Computed values

compound, space group, case, method, result
W3Ag, P2/m, -, PET-OMat-S (machine-learned potential), minimum optical phonon frequency ω_min at the Γ point (imaginary modes negative) 42.42 1/cm
Pb3SnTi2O9, Pmm2, -, DFT-PBEsol, minimum optical phonon frequency ω_min at the Γ point (imaginary modes negative) 39.09 1/cm
w-BN, P63mc, -, PET-MAD-S 1.6 (machine-learned potential), minimum optical phonon frequency ω_min at the Γ point (imaginary modes negative) 462.7 1/cm
Cs2HfCl3I3, R3m, -, SevenNet-l3i5+D3(BJ) (machine-learned potential), minimum optical phonon frequency ω_min at the Γ point (imaginary modes negative) 16.82 1/cm
P, Cmce, at 0.5 GPa, DFT (LDA), minimum optical phonon frequency ω_min at the Γ point (imaginary modes negative) 77.42 1/cm
Mg3As2, Pn-3m, in the unit cell of Mg3P2, DFT-PBE, minimum optical phonon frequency ω_min at the Γ point (imaginary modes negative) -64.32 1/cm; optical birefringence (extraordinary minus ordinary) 0.000
Li3AlH6, R-3, under uniaxial strain of +3% in the [0001] direction, DFT-PBEsol, minimum optical phonon frequency ω_min at the Γ point (imaginary modes negative) 184.9 1/cm; mean clamped-ion dielectric constant 3.965; long-wavelength refractive index n_∞ averaged over polarisation directions 1.991; optical birefringence (extraordinary minus ordinary) -0.033
In2GaAlO6, P-6m2, at 2 GPa, DFT (LDA), minimum optical phonon frequency ω_min at the Γ point (imaginary modes negative) 89.92 1/cm
Cs2PdC2, P-3m1, at 0.5 GPa, DFT-PBE, minimum optical phonon frequency ω_min at the Γ point (imaginary modes negative) 26.57 1/cm
NbS2, -, "sheet, under an in-plane biaxial strain of +3%", DFT-PBE, minimum optical phonon frequency ω_min at the Γ point (imaginary modes negative) 185.2 1/cm
WNb2CN2, C2, -, PET-MAD-S 1.6 (machine-learned potential), minimum optical phonon frequency ω_min at the Γ point (imaginary modes negative) 208.7 1/cm
Hf2TiVN4, P4mm, -, PET-OMat-S (machine-learned potential), minimum optical phonon frequency ω_min at the Γ point (imaginary modes negative) 104.6 1/cm
CuPt-ordered In2PAs, R3m, under uniaxial strain of +0.5% in the [0001] direction, PET-MAD-S 1.6+D3(BJ) (machine-learned potential), minimum optical phonon frequency ω_min at the Γ point (imaginary modes negative) 46.67 1/cm
TiSiC2, P3m1, -, MACE-MPA-0 (machine-learned potential), minimum optical phonon frequency ω_min at the Γ point (imaginary modes negative) 52.08 1/cm
TaNb2C3, Immm, -, DFT (r2SCAN), minimum optical phonon frequency ω_min at the Γ point (imaginary modes negative) 126.0 1/cm
Zn3Se2Te, P-3m1, -, PET-OMat-S (machine-learned potential), minimum optical phonon frequency ω_min at the Γ point (imaginary modes negative) -50.60 1/cm
AlInN2, R-3m, under uniaxial strain of +2.25% in the [0001] direction, DFT (LDA), minimum optical phonon frequency ω_min at the Γ point (imaginary modes negative) 176.0 1/cm; mean clamped-ion dielectric constant 7.295
MgPdO2, Pmna, -, DFT-PBE, minimum optical phonon frequency ω_min at the Γ point (imaginary modes negative) 94.51 1/cm
Sc2MgTl, Fm-3m, -, DFT-PBEsol, minimum optical phonon frequency ω_min at the Γ point (imaginary modes negative) 128.8 1/cm
PbSrTi2O6, Fm-3m, in the unit cell of BaSrTi2O6, MACE-MPA-0+D3(BJ) (machine-learned potential), minimum optical phonon frequency ω_min at the Γ point (imaginary modes negative) -156.5 1/cm
InGaAl2O6, P-3m1, -, DFT-PBEsol, minimum optical phonon frequency ω_min at the Γ point (imaginary modes negative) 105.7 1/cm
SnGe2O6, C2/c, "biaxial ε_∥ = +1%, (001) plane", DFT (r2SCAN), minimum optical phonon frequency ω_min at the Γ point (imaginary modes negative) 71.68 1/cm
SiSn, P63mc, under uniaxial strain of +2% in the [1-100] direction, DFT (r2SCAN), minimum optical phonon frequency ω_min at the Γ point (imaginary modes negative) 51.06 1/cm
NiSn, Pnma, under uniaxial strain of -2.25% in the [001] direction, DFT-PBEsol, minimum optical phonon frequency ω_min at the Γ point (imaginary modes negative) 90.32 1/cm
Cu4In7Sn, P-43m, -, MACE-MPA-0 (machine-learned potential), minimum optical phonon frequency ω_min at the Γ point (imaginary modes negative) 52.70 1/cm
GaIn2AsSb2, P3m1, -, DFT-PBE, minimum optical phonon frequency ω_min at the Γ point (imaginary modes negative) 34.09 1/cm
cotunnite-type BaI2, -, "under uniaxial strain of +2.25% in the [100] direction, other dimensions fixed", DFT-PBE, minimum optical phonon frequency ω_min at the Γ point (imaginary modes negative) 13.37 1/cm; mean clamped-ion dielectric constant 4.137
C, -, "sheet, uniaxial strain ε_yy = +1%, y in-plane and ⊥ shortest lattice vector", MACE-MPA-0 (machine-learned potential), minimum optical phonon frequency ω_min at the Γ point (imaginary modes negative) 713.1 1/cm
BiSbSe3, R3m, -, PBE+D3(BJ), minimum optical phonon frequency ω_min at the Γ point (imaginary modes negative) 48.67 1/cm
β-SiC, -, under uniaxial strain of -1% in the [001] direction, non-SCC DFTB (tight binding), minimum optical phonon frequency ω_min at the Γ point (imaginary modes negative) 770.2 1/cm
KLiTe2, P63/mmc, at 0.5 GPa, PBE+D4, minimum optical phonon frequency ω_min at the Γ point (imaginary modes negative) -44.83 1/cm
HfTi2VSi4, Pmm2, -, MACE-MPA-0 (machine-learned potential), minimum optical phonon frequency ω_min at the Γ point (imaginary modes negative) 20.69 1/cm